DFT results

Zr2SiSeS (P4/nmm) by DFT (r2SCAN) -> energy of formation -1.43 eV/atom
Ta7In2C6 (P-3m1) by DFT (r2SCAN) -> energy of formation -0.59 eV/atom
rhombohedral Nb₄Pd₇Mo₈Se₈S₁₆ (R3m) by DFT (r2SCAN) -> energy of formation -0.76 eV/atom
orthorhombic Ag₃Hg (Amm2) by DFT (r2SCAN) -> energy of formation 0.02 eV/atom